scalar-relativistic PBE0 gives an isolated pair of neutral Nb and Ba atoms (lowest electronic state found, relative to the separate atoms) (remark: not checked against measurements) an interaction energy at a separation of 0.8 Å of 643.5 eV, an interaction energy at a separation of 0.9 Å of 411.7 eV, an interaction energy at a separation of 1 Å of 271.7 eV, an interaction energy at a separation of 1.1 Å of 181.1 eV, an interaction energy at a separation of 1.2 Å of 121.2 eV and an interaction energy at a separation of 1.3 Å of 81.28 eV. dielectric-dependent range-separated hybrid r2SCAN predicts that F on S's site in free-standing monolayer 2H-WS2 (remark: such values missed their lab check) has a (1+/0) CTL above the VBM of 1.46 eV, a (1+/0) CTL below the CBM of 1.46 eV, a CTL (+1/0) w.r.t. vacuum of -4.97 eV, a (0/1-) CTL above the VBM of 2.56 eV, a (0/1-) CTL below the CBM of 0.37 eV and a CTL (0/-1) w.r.t. vacuum of -3.87 eV.